Calculated properties

adsorbed N2 on Ru(0001) bearing 0.6 preadsorbed 4-isopropyltoluene (p-cymene) molecules per nm², 1.59 nm² cell, cymene: p-cymene by r²SCAN+rVV10//rev-vdW-DF2 (remark: the same calculation in rev-vdW-DF2 missed its lab check on clean surfaces) -> adsorption energy (negative if bound) -0.84 eV
amorphous In-Ga oxide (In:Ga = 1:1), In atom (neighbours O at 2.04, 2.12, 2.22 and 2.24 Å; H at 1.81 Å; nearest metal In at 3.24 Å; 1.81 Å from the defect) at interstitial H (charge -1; as H on metal; nearest metals In at 1.8 Å, In at 2.2 Å, In at 2.5 Å, Ga at 3.0 Å and Ga at 3.2 Å) by HSE06 ΔSCF on r²SCAN geometries (remark: not checked against measurements; a learned potential made the glass; usually not the lowest form at this charge; without the cell's charged background, about 0.2 eV higher per unit of positive charge) -> core-level In 3d binding-energy shift (relative to its element's mean in the defect-free film) -0.39 eV
prereactive complex in the gas-phase abstraction reaction of Cl atoms with Ti(CH3)Cl3 forming Ti(CH2)Cl3 and HCl, doublet spin state by PBE0-D3(BJ)//ωB97X-D3(BJ) (remark: not checked against measurements) -> enthalpy at 298 K relative to the separated reactants -51.6 kJ/mol
gallium nitride (GaN), Zn(Ga)–Cd(Ga) complex, net spin moment: 2 μB for charge 0, 1 μB for charge -1 by hybrid DFT (HSE06) (remark: such values missed their lab check) -> effective phonon energy (charge 0, along the 0/-1 configuration coordinate) 27 meV, relaxation energy (charge -1, from the geometry of charge 0) 0.40 eV, Huang Rhys factor (charge -1, from the geometry of charge 0) 8.8, effective phonon energy (charge -1, along the 0/-1 configuration coordinate) 35 meV, emission width at 0 K (electron capture at charge 0) 0.36 eV
low quartz (silica), Zr(Si)–Zr(Si) complex, net spin moment: 1 μB for charge +1, 0 μB for charge 0 by DFT (r2SCAN) (remark: it has rearranged away from the named sites; the pair isn't bound at some charges; such values missed their lab check) -> effective phonon energy (charge +1, along the +1/0 configuration coordinate) 19 meV, relaxation energy (charge 0, from the geometry of charge +1) 1.91 eV, Huang Rhys factor (charge 0, from the geometry of charge +1) 88, effective phonon energy (charge 0, along the +1/0 configuration coordinate) 18 meV, emission width at 0 K (electron capture at charge +1) 0.58 eV
a single Sb adatom on Nb(110) by RPBE (remark: not checked against measurements) -> adsorption energy from the free atom (negative if bound) -3.870 eV
4H-silicon carbide, F(i)–Sc(Si) complex, 4H polytype, charge +1, Cs symmetry, atom: the defect's F, with 1 C and 1 Sc as neighbours by RPBE at r²SCAN's lattice -> single-atom (Einstein) wavenumber (stiffest axis, with all other atoms held) 755 cm-1
MgZn7Se8 (F-43m, cubic), point defect P(i), atomically ordered alloy by r²SCAN with HSE06 band edges (remark: a lower state may be missing) -> zero phonon line (hole capture at charge 0) 1.26 eV, relaxation energy (hole capture at charge 0) 0.86 eV
gaseous CH2ClCH2Cl, name: 1,2-dichloroethane by binary-encounter-Bethe (BEB) theory on G0W0 levels//ωB97X-D3(BJ) (remark: not checked against measurements) -> total electron-impact ionization cross section at 100 eV 11.7 Å², total electron-impact ionization cross section at 200 eV 9.13 Å², total electron-impact ionization cross section at 500 eV 5.26 Å², total electron-impact ionization cross section at 1000 eV 3.16 Å²
molybdenum monocarbide (MoC) (P-6m2, hexagonal), diffusion of interstitial F, migration through the C site with F kicking out its occupant, in the [001] direction of maximum diffusivity by PBEsol + harmonic transition-state theory on rescaled r²SCAN geometries and vibrations (remark: not checked against measurements; most of the impurity would be trapped at vacancies, so a measured diffusivity would be lower) -> log10 of the diffusivity in m²/s (100 °C) -42.0, log10 of the diffusivity in m²/s (400 °C) -26.2, log10 of the diffusivity in m²/s (800 °C) -18.8, activation energy of diffusion (Arrhenius slope at 400 °C) 2.62 eV, log10 of the diffusion prefactor D0 in m²/s (400 °C) -6.5
MgAl2O4 with an amorphous structure, reaction Al-O + HF → Al-F + H-O of one molecule with one Al-O bond, at one 1.84 Å bond picked for a low transition state, with the attacked Al bonded to 5 O, and the leaving O to 2 Al and 1 Mg at angles of 94° and 141° to the bond, at the transition state by r²SCAN+rVV10 (remark: a learned potential made the glass; the attacked bond doesn't fully break) -> imaginary wavenumber with the rest of the glass held still 242 cm-1, distance from the attacked Al to the leaving O 1.86 Å, distance from the attacked Al to the molecule's F 2.75 Å, distance from the molecule's F to the transferred H 0.96 Å, distance from the leaving O to the transferred H 1.95 Å
unsupported (101) slab of rutile GeO2 (space group P42/mnm) containing 6 cation layers, 2×1 supercell, 2 NH3 adsorbed on each surface per 46 Å² cell by r²SCAN+rVV10 (remark: not checked against measurements) -> mean cation Bader charge in cation layer 1 (counted from the surface, mean of both faces) 2.47 e, mean cation Bader charge in cation layer 2 (counted from the surface, mean of both faces) 2.59 e, mean cation Bader charge in cation layer 3 (counted from the surface, mean of both faces) 2.59 e
gaseous Y(OH)(OEt), name: ethoxo(hydroxo)yttrium by ωB97M-V//ωB97X-D3(BJ) (remark: not checked against measurements) -> adiabatic ionization energy 5.45 eV
gas-phase reaction Al(CH3)Br2 → AlBr + CH3Br by transition-state theory on ωB97M-V//PBE0-D3(BJ) with Lindemann falloff (remark: this method missed its lab check on main-group rates; the program warned about an electronic state) -> log10 of the rate constant in s⁻¹ (300 °C, in 100 Pa of N2) -24.5
amorphous In2O3 with an amorphous HfO2 overlayer, O atom (bonded to 4 In at 2.09 to 2.30 Å; 3.8 Å from the defect's centre; 4.8 Å into the amorphous In2O3 from the interface) at an O vacancy (charge +2; 2.6 Å into the amorphous In2O3 from the interface) in a stack by r²SCAN ΔSCF on HSE06 geometries (remark: atoms' shifts narrowly missed their lab check; one small model of the interface; includes a wider rearrangement of the stack) -> core-level O 1s binding-energy shift (relative to the mean line inside the amorphous In2O3 without the defect) 0.94 eV
Ge on Hf's site in amorphous Hf41Si11N48, mean over sites by PBEsol on r²SCAN geometries (remark: not checked against measurements; a learned potential made the glass; some hops differ from the host atom's; sites were chosen for an easy hop of the host's atom) -> binding energy to a neighbouring Hf vacancy (positive if they attract) -0.31 eV, activation energy of the vacancy hop relative to Hf's own (barrier difference less binding) -1.03 eV
amorphous In-Ga-Zn oxide (In:Ga:Zn = 2:3:1), In atom (bonded to 6 O at 2.09 to 2.30 Å), defect-free, quenched sample 8 by HSE06 on r²SCAN geometries (remark: such values missed their lab check, which had only other elements; a learned potential made the glass) -> quadrupole coupling C_Q of ¹¹⁵In -290 MHz
A-lanthanum oxide, point defect Si(La), charge 0, spin 1/2, about Cs symmetry, nucleus: La with 7 O at 2.35 to 2.76 Å, 4.06 Å from the atom with the most spin, mean of 2 alike by r²SCAN on HSE06 geometries (remark: this charge is never the stable one; probably depends on the cell's size) -> net spin on the atom (in its Voronoi cell) 0.004 electrons
gallium phosphide (GaP), point defect Li(Ga), net spin moment: 1 μB for charge -1, 0 μB for charge -2 by HISS (remark: from an extrapolated curve; such values missed their lab check) -> relaxation energy (charge -1, from the geometry of charge -2) 0.27 eV, Huang Rhys factor (charge -1, from the geometry of charge -2) 13
a-InGaO (In:Ga = 1:2), O atom (bonded to 1 In and 3 Ga; 3.64 Å from the defect) at an O vacancy (charge +2; the missing O was bonded to 2 Ga; nearest metals Ga at 2.2 Å, Ga at 2.7 Å, Ga at 2.9 Å, In at 3.4 Å and In at 3.5 Å) by DFT (r2SCAN) (remark: not checked against measurements; a learned potential made the glass; without the cell's charged background, about 0.2 eV higher per unit of positive charge; with the core hole its sign may differ) -> initial-state O 1s binding-energy shift (relative to its element's mean in the defect-free film) 0.82 eV, initial-state O 1s binding-energy shift (relative to the same atom without the defect) 0.11 eV
free-standing 2H-MoSe2 monolayer containing Y_Mo beside V_Se by hybrid DFT (HSE06) -> most stable charge with Fermi level in mid gap -1 e, highest stable charge 0.00 e, lowest stable charge -2 e
missing oxygen atom near the interface of o-HfO2(100) on a-SiO2, 0.7 Å into the orthorhombic HfO2 from interface 1, total charge +2, reaction: H in the O vacancy + H on a nearby anion → the vacancy + H2 by hybrid DFT (HSE06) (remark: one path at one site in one model; not checked against measurements) -> forward barrier 1.12 eV, reverse barrier 0.24 eV, reaction energy (final less initial state) 0.87 eV
amorphous phase of In-Ga-Zn-O with 1:1:2 cation stoichiometry, O atom (bonded to 2 Ga and 1 Zn; 3.16 Å from the defect) at an O vacancy with one H 3.7 Å away (charge -1; as H on metal; the missing O was bonded to 2 Ga and 1 Zn; the metals nearest to the vacant site are Zn at 1.4 Å, In at 1.9 Å, Zn at 2.3 Å, Ga at 3.0 Å and Zn at 3.3 Å) by LAK on r²SCAN geometries (remark: such values missed their lab check; a learned potential made the glass; metals trap two of the electrons, and in HSE06 such forms are almost never as stable as charge +1) -> quadrupole coupling C_Q of ¹⁷O 5.11 MHz
gas-phase ligand-exchange reaction TiH2Cl2 + BH3 → TiH3Cl + BH2Cl by collision-limit rate theory on ωB97M-V//ωB97X-D3(BJ) (remark: not checked against measurements; no saddle was found, and the real rate may be far lower; the pair may be trapped as a complex) -> log10 of an upper bound on the reaction probability per collision (100 °C, high-pressure limit) -14.2, log10 of an upper bound on the reaction probability per collision (200 °C, high-pressure limit) -11.1, log10 of an upper bound on the reaction probability per collision (300 °C, high-pressure limit) -9.1, log10 of an upper bound on the reaction probability per collision (400 °C, high-pressure limit) -7.7
Mn substituting for Ni at the Σ5 (210)[001] symmetric tilt grain boundary in fluorite NiSi2, one solute atom per 1.30 nm² by RPBE (remark: not checked against measurements) -> segregation energy from a substitutional site in bulk NiSi2 (negative if bound) (most stable site) 0.03 eV
a-GaZnO (Ga:Zn = 1:1), O atom (neighbours Ga at 1.85 Å (which has 4 O), Ga at 1.88 Å (4 O), Zn at 1.94 Å (4 O)), defect-free, melt-quenched sample 1, broadened by 1 eV, energy scale aligned to the experimental peak of ZnO by r²SCAN with half a core hole (remark: not checked against measurements; a learned potential made the glass) -> peak cross-section of the O K-edge absorption (the only peak) 1.36 Mb
intermediate in the aqueous cleavage of the Si-O bond of Si(NH2)(OH)2-OSiH3 (a cluster model of silicon oxynitride) by F⁻ with NH4⁺, 3 further explicit waters, etchant at 1 mol/L, its parts already together, associative path; at this point: adduct by ωB97M-V/SMD//B3LYP-D4 -> Si-O Wiberg bond order (bond to the leaving group) 0.52, intrinsic atomic orbital charge on the central Si 1.86 e, intrinsic atomic orbital charge on the leaving O -1.03 e, Si-F Wiberg bond order (new bond) 0.46
CH3CH2I(ads) → CH2CH2I(ads) + H(ads) on Mo(110) at a N(CH3)2 precoverage of 4.5 nm⁻², slab cell with a surface area of 1.12 nm² by r²SCAN+rVV10//rev-vdW-DF2 (remark: the same calculation in rev-vdW-DF2 missed its lab check on clean surfaces' barriers; the layer rearranges into a higher form than its reference, and a lower one may exist; a lower path, on which other bonds change too, may exist; a reactant or product has no intact minimum) -> energy of the transition state relative to the gas-phase reactant 0.37 eV
a-InGaO (In:Ga = 1:5), Ga atom (bonded to 5 O at 1.91 to 2.17 Å), defect-free quenched configuration #8 by DFT (r2SCAN) (remark: such values missed their lab check; a learned potential made the glass) -> quadrupole coupling C_Q of ⁷¹Ga 16.5 MHz, field-gradient asymmetry η 0.88
tungsten (W) (Pm-3n, cubic), A15-type, sheared along [100] on the (011) plane, remaining stresses relaxed to zero by DFT (r2SCAN) -> true shear stress (at 21% shear strain) 20.1 GPa, true shear stress (at 24.5% shear strain) 21.5 GPa, true shear stress (at 25.8% shear strain) 21.6 GPa, true shear stress (at 28% shear strain) 21.3 GPa, true shear stress (at 31.5% shear strain) 20.6 GPa
amorphous GeS2, reaction S-S + NH3 → S-NH2 + H-S of one molecule with one S-S bond, at one 2.06 Å bond picked as typical, with the attacked S bonded to 1 S and 1 Ge, and the leaving S to 1 S and 1 Ge at an angle of 94° to the bond by r²SCAN+rVV10 (remark: this method missed its lab check on reaction energies; a learned potential made the glass; includes a lasting rearrangement of the glass) -> free energy of reaction (each gas at 1 bar, 25 °C) 1.01 eV, free energy of reaction (each gas at 1 bar, 400 °C) 1.57 eV, free energy of reaction (each gas at 1 bar, 900 °C) 2.26 eV
a-InGaZnO4 (6.9 OH/nm²), band of the Si-H stretch of SiH3 bonded to O (the 3rd highest in wavenumber of 3 such; one mode per cell) at the reacting site before the step O-SiH3* + H2O → O-SiH2(OH)* + H2 (earlier: SiH3(NiPr2) binds at O-H and loses NiPr2 as HNiPr2), 1.2 nm² per periodic cell by rev-vdW-DF2 (remark: such values missed their lab check in r2SCAN+rVV10; one small patch, and a learned potential made the glass) -> harmonic wavenumber 2063 cm-1